DFT results

When TaNb2N3 [P4/mmm] is calculated with PBEsol, the N(E) within ~0.4 eV of E_F is 0.682 states/eV per atom and the maximum zone-centre vibrational frequency of the computational cell is 680.7 1/cm.
When L12 Ni3Sn [Pm-3m] is calculated with r2SCAN, the N(E) within ~0.4 eV of E_F is 0.765 states/eV per atom.
When CdTe5 [P2/m] (fixed MnTe5 cell) is calculated with HSE06, the N(E) within ~0.4 eV of E_F is 0.346 states/eV per atom.
When ordered Sr0.5Ca1.5Bi3 [C2] is calculated with r2SCAN, the N(E) within ~0.4 eV of E_F is 0.391 states/eV per atom, the polycrystalline shear modulus in the Voigt-Reuss-Hill approximation is 15.98 GPa, the polycrystalline Young's modulus (Hill) is 42.30 GPa, the maximum zone-centre vibrational frequency of the computational cell is 167.8 1/cm, the energy of mixing ΔE_mix (reference states: Ca2Bi3 and Sr2Bi3, both in space group Immm) is 4.439 meV atom⁻¹ and the Poisson's ratio (Voigt–Reuss–Hill average) is 0.324.
We ran GAM on YCuAg3Zn2 [Fmm2] and found that its N(E) within ~0.4 eV of E_F is 0.466 states/eV per atom and its energy of mixing ΔE_mix (reference states: YCu4Zn2 and YAg4Zn2, both in space group I4/mmm) is 16.62 meV atom⁻¹.
When LaAgMg5 [P4/mmm] is calculated with HSEsol, the N(E) within ~0.4 eV of E_F is 0.643 states/eV per atom and the maximum zone-centre vibrational frequency of the computational cell is 228.3 1/cm.
When VRhZn [P4/nmm] is calculated with HSE06, the N(E) within ~0.4 eV of E_F is 0.414 states/eV per atom.
When TiV3O6 [R3] is calculated with TASK, the N(E) within ~0.4 eV of E_F is 0.462 states/eV per atom, the near-E_F spin polarization is 99.98 % and the highest spin magnetic moment among all atomic sites is 2.269 μ_B.
We ran HSE06 on LiSn [P2/m] and found that its N(E) within ~0.4 eV of E_F is 0.246 states/eV per atom.
We ran r2SCAN on Ni2Pt2Al [C2/m] and found that its N(E) within ~0.4 eV of E_F is 1.078 states/eV per atom, its maximum zone-centre vibrational frequency of the computational cell is 331.3 1/cm and its energy of mixing ΔE_mix (reference states: Ni4Al and Pt4Al, both in space group I4/m) is -83.91 meV atom⁻¹.
When HgCu [R-3m] is calculated with vdW-DF-cx, the N(E) within ~0.4 eV of E_F is 0.264 states/eV per atom.
We ran HSE06 on Y4As3S [Cmmm] and found that its N(E) within ~0.4 eV of E_F is 0.196 states/eV per atom and its maximum zone-centre vibrational frequency of the computational cell is 241.0 1/cm.
When hcp Re [P63/mmc] is calculated with LAK, the N(E) within ~0.4 eV of E_F is 0.772 states/eV per atom.
When VMo [Pm-3m] (1 + 1 superlattice) is calculated with revTPSS, the N(E) within ~0.4 eV of E_F is 0.838 states/eV per atom, the ħω_p (directional average) is 7.895 eV and the bulk resistivity × MFP, directional mean is 6.070 10⁻¹⁶ Ω m².
When Ba3Mg3Pd3ZnCd2 [Cm] is calculated with r²SCAN+SOC, the N(E) within ~0.4 eV of E_F is 0.536 states/eV per atom.
We ran HSE06 on ZrIr2Pt [Cmmm] and found that its N(E) within ~0.4 eV of E_F is 0.335 states/eV per atom.
We ran HSE06 on NbVW [P-3m1] and found that its N(E) within ~0.4 eV of E_F is 0.838 states/eV per atom, its maximum zone-centre vibrational frequency of the computational cell is 288.3 1/cm and its energy of mixing ΔE_mix (reference states: V2W and Nb2W, both in space group P-3m1) is 34.84 meV atom⁻¹.
When Ge3Pb11 [R3m] is calculated with rev-vdW-DF2, the N(E) within ~0.4 eV of E_F is 0.315 states/eV per atom.
When CaFeCoSi2 [I-4m2] is calculated with HSE06, the N(E) within ~0.4 eV of E_F is 0.342 states/eV per atom and the energy of mixing ΔE_mix (reference states: CaFe2Si2 and CaCo2Si2, both in space group I4/mmm) is 177.1 meV atom⁻¹.
We ran rSCAN on TaPdRhAl [I4/mmm] and found that its N(E) within ~0.4 eV of E_F is 0.411 states/eV per atom.
When CuS (copper(II) sulfide) [P63mc] is calculated with LDA, the N(E) within ~0.4 eV of E_F is 0.729 states/eV per atom.
When NbSe2 (niobium diselenide) [P63/mmc] is calculated with GFN1-xTB (tight binding), the N(E) within ~0.4 eV of E_F is 1.004 states/eV per atom.
We ran GAM on ScMnFe4 [F-43m] and found that its N(E) within ~0.4 eV of E_F is 1.342 states/eV per atom, its near-E_F spin polarization is -76.82 % and its highest spin magnetic moment among all atomic sites is 3.816 μ_B.
We ran PBEsol on ZrRu3O8 [Immm] (fixed TiRu3O8 cell) and found that its N(E) within ~0.4 eV of E_F is 0.569 states/eV per atom.
We ran r2SCAN on Co6Zn3Si2Ge [Cmmm] and found that its N(E) within ~0.4 eV of E_F is 0.539 states/eV per atom.
When Nb2VCu2 [Fmmm] is calculated with PBEsol (remark: doubtful: it relaxed to a cell whose proportions differ from the given one's by over 8%), the N(E) within ~0.4 eV of E_F is 0.670 states/eV per atom.
We ran LDA on Nb2VCuAu [I4mm] and found that its N(E) within ~0.4 eV of E_F is 0.713 states/eV per atom.
When TiNb2AlC2 [P63/mmc] is calculated with LAK, the N(E) within ~0.4 eV of E_F is 0.291 states/eV per atom.
When TiSnPt3Se10 [P3m1] (at p = 1.5 GPa) is calculated with HSE06+D3(BJ), the N(E) within ~0.4 eV of E_F is 0.124 states/eV per atom.
When Rh3CuAl2 [P4/mmm] is calculated with rev-vdW-DF2, the N(E) within ~0.4 eV of E_F is 0.606 states/eV per atom.
When Ga4B3Sb7 [R3m] is calculated with r2SCAN, the N(E) within ~0.4 eV of E_F is 0.050 states/eV per atom.
We ran LDA on ZrNi2B2 [I4/mmm] and found that its N(E) within ~0.4 eV of E_F is 0.580 states/eV per atom.